First-principles data

With DFT-HSE06, we obtain for CuMoSe₄ (P1) (P1 site ordering, fraction of unlike pairs = 67%) a calculated energy gap of 0.00 eV.

Calculations on InGa₅Al₂P₂As₆ (Fmm2) (-3% (001) biaxial strain) with DFT-HSE06 yield a calculated Eg (direct) of 1.763 eV.